VB2F8 (C2/m), O substituting for F (site 3 of 3), 6.25% O | rVV10 | net μ$_{spin}$ per cell 5 μB | max. atomic spin moment m$_{s}$ 2.370 μB
cubic TaRuFeAl (#216), neutral Fe monovacancy, 32-atom simulation cell | r²SCAN+rVV10 (remark: doubtful: the moment doesn't fit the electron count, so bands are partly filled on this k-mesh) | net μ$_{spin}$ per cell 1.629 μB | max. atomic spin moment m$_{s}$ 0.907 μB
rhombohedral Sc$_{3}$Al$_{3}$WO$_{12}$ (#146), neutral O self-interstitial, 38-atom simulation cell | mBJ | net μ$_{spin}$ per cell 2 μB | max. atomic spin moment m$_{s}$ 0.827 μB
orthorhombic Cd$_{2}$SeTe (#25), neutral Cd monovacancy (site 5 of 6), 24-atom simulation cell | rev-vdW-DF2 (remark: doubtful) | net μ$_{spin}$ per cell 0.005 μB | max. atomic spin moment m$_{s}$ 0.001 μB
6H-Ba$_{4}$Ta$_{2}$O$_{9}$ (#176), Re on the Ta site, site fraction 1/4 | r²SCAN+D3(BJ) | net μ$_{spin}$ per cell 2 μB | max. atomic spin moment m$_{s}$ 0.960 μB
triclinic Bi$_{4}$Ta$_{2}$O$_{11}$ (#2), Zr on the Ta site (site 1 of 2), site fraction 1/4 | TM | net μ$_{spin}$ per cell 1 μB | max. atomic spin moment m$_{s}$ 0.172 μB
orthorhombic CsNa$_{2}$H$_{3}$ (#71), Pb on the Na site, site fraction 1/18 | DFT-PBEsol | net μ$_{spin}$ per cell 1 μB | max. atomic spin moment m$_{s}$ 0.067 μB
trigonal InAl$_{5}$P$_{2}$As$_{4}$ (#156), neutral P monovacancy (site 2 of 2), 48-atom simulation cell | DFT-PBEsol (remark: doubtful: the moment doesn't fit the electron count, so bands are partly filled on this k-mesh) | net μ$_{spin}$ per cell 0.721 μB | max. atomic spin moment m$_{s}$ 0.039 μB
Ba5SnGe2 (Fmmm), Cu substituting for Ge, 1 in 8 | DFT-r2SCAN (remark: doubtful: two programs disagree under PBEsol) | net μ$_{spin}$ per cell 1.177 μB
triclinic Sr$_{2}$B$_{2}$S$_{5}$ (#1), neutral antisite B on the S sublattice (site 3 of 5), 36-atom simulation cell | DFT-PBEsol | net μ$_{spin}$ per cell 1 μB | max. atomic spin moment m$_{s}$ 0.114 μB
triclinic NaBH$_{3}$ (#2), neutral B self-interstitial, 60-atom simulation cell | DFT-PBEsol | net μ$_{spin}$ per cell 1 μB | max. atomic spin moment m$_{s}$ 0.070 μB
YAlO3 (Pnma), P substituting for O (4-fold site), 4.17% P | DFT-r2SCAN | net μ$_{spin}$ per cell 1 μB | max. atomic spin moment m$_{s}$ 0.382 μB
Co-åkermanite (Ca$_{2}$CoSi$_{2}$O$_{7}$), Na on the Ca site, site fraction 1/8 | Hartree-Fock | net μ$_{spin}$ per cell 13 μB | max. atomic spin moment m$_{s}$ 2.803 μB
H-type La$_{2}$Si$_{2}$O$_{7}$, neutral Si monovacancy (site 1 of 4), 44-atom simulation cell | DFT (LDA) | net μ$_{spin}$ per cell 1.996 μB | max. atomic spin moment m$_{s}$ 0.758 μB
Sc2V2O7 (C2/m), S substituting for O (2-fold site), 7.14% S | PBEsol+U | net μ$_{spin}$ per cell 4 μB | max. atomic spin moment m$_{s}$ 1.073 μB
rhombohedral SrTl$_{2}$O$_{2}$ (#166), Hg on the Tl site, site fraction 1/14 | r²SCAN+D3(BJ) | net μ$_{spin}$ per cell 1 μB | max. atomic spin moment m$_{s}$ 0.186 μB
monoclinic HgGa$_{2}$Se$_{2}$Te$_{2}$ (#5), Sb on the Te site, site fraction 1/10 | DFT (LDA) | net μ$_{spin}$ per cell 0.969 μB | max. atomic spin moment m$_{s}$ 0.547 μB
tetragonal In$_{2}$GaAl$_{2}$N$_{5}$ (#119), neutral Al monovacancy, 50-atom simulation cell | DFT-r2SCAN | net μ$_{spin}$ per cell 3 μB | max. atomic spin moment m$_{s}$ 0.610 μB
defect chalcopyrite ZnAl$_{2}$Te$_{4}$, Pb on the Al site (site 2 of 2), site fraction 1/10 | TASK | net μ$_{spin}$ per cell 0.978 μB | max. atomic spin moment m$_{s}$ 0.127 μB
Tl5F3Br2 (C2/m), S substituting for F (4-fold site), 1 in 9 | DFT-HSE06 (remark: doubtful) | net μ$_{spin}$ per cell 1 μB | max. atomic spin moment m$_{s}$ 0.254 μB
rhombohedral MnCr$_{2}$SnO$_{6}$ (#146), Fe on the Cr site (site 2 of 2), site fraction 1/8 | DFT-r2SCAN | net μ$_{spin}$ per cell 6 μB | max. atomic spin moment m$_{s}$ 4.272 μB
CaB2N3H13 (P21/c), C substituting for N (site 3 of 3), 1 in 12 | PBEsol+D3(BJ) | net μ$_{spin}$ per cell 0.999 μB | max. atomic spin moment m$_{s}$ 0.433 μB
monoclinic CrAuSe$_{4}$ (#10), Ta on the Cr site, site fraction 1/4 | r²SCAN+rVV10 (remark: doubtful: the moment doesn't fit the electron count, so bands are partly filled on this k-mesh) | net μ$_{spin}$ per cell 2.659 μB | max. atomic spin moment m$_{s}$ 2.977 μB
KNa2ScI6 (R3), neutral I vacancy (site 2 of 2), 30-atom cell | DFT-r2SCAN | net μ$_{spin}$ per cell 1 μB | max. atomic spin moment m$_{s}$ 0.619 μB
rhombohedral CsBeBr$_{3}$ (#160), Se on the Br site, site fraction 1/27 | DFT (LDA) | net μ$_{spin}$ per cell 1 μB | max. atomic spin moment m$_{s}$ 0.466 μB
rhombohedral LaOH (#166), Cl on the O site, site fraction 1/8 | DFT (LDA) | net μ$_{spin}$ per cell 0.999 μB | max. atomic spin moment m$_{s}$ 0.094 μB
monoclinic Sc$_{2}$In$_{3}$Ga$_{3}$N$_{8}$ (#8), neutral In monovacancy (site 2 of 3), 32-atom simulation cell | DFT-r2SCAN | net μ$_{spin}$ per cell 3 μB | max. atomic spin moment m$_{s}$ 0.710 μB
double perovskite LiLa$_{2}$RuO$_{6}$, neutral O self-interstitial, 40-atom simulation cell | r²SCAN+rVV10 (remark: not the ground state) | net μ$_{spin}$ per cell 12 μB | max. atomic spin moment m$_{s}$ 1.710 μB
cubic Ca$_{6}$HfS$_{8}$ (#225), neutral Ca monovacancy, 30-atom simulation cell | DFT (LDA) (remark: doubtful) | net μ$_{spin}$ per cell 0.184 μB | max. atomic spin moment m$_{s}$ 0.015 μB
monoclinic N$_{2}$H$_{3}$I$_{3}$ (#11), neutral H monovacancy (site 1 of 2), 32-atom simulation cell | EV93 | net μ$_{spin}$ per cell 1 μB | max. atomic spin moment m$_{s}$ 0.397 μB
Mg2VRh5B2 (P4/mbm), Ti substituting for V, 1 in 4 | DFT-r2SCAN (remark: doubtful) | net μ$_{spin}$ per cell 1.289 μB
orthorhombic Mn$_{3}$ZnF$_{8}$ (#21), neutral F monovacancy (site 2 of 3), 36-atom simulation cell | PBEsol+U (remark: not the ground state) | net μ$_{spin}$ per cell 44 μB | max. atomic spin moment m$_{s}$ 4.721 μB